Crystal	Space group	System	Functional	Remark	Result
Sr4CaB3PN5	#6	far pair	HSE06	-	density of states within about 0.4 eV of the Fermi level 0.010 states/eV per atom
KNa2NiO2	#139	neutral Na vacancy, 30-atom cell	r2SCAN	doubtful: the average over energy may be far from the value at the Fermi level itself, and can even change the other way	density of states within about 0.4 eV of the Fermi level 0.278 states/eV per atom; spin polarisation near the Fermi level -99.00 %
W7MoN8	#3	neutral W vacancy (site 3 of 4), 32-atom cell	PBEsol	-	density of states within about 0.4 eV of the Fermi level 0.433 states/eV per atom
CaMgAl4	F-43m	neutral Al-on-Mg antisite, 48-atom cell	LDA	doubtful	density of states within about 0.4 eV of the Fermi level 0.560 states/eV per atom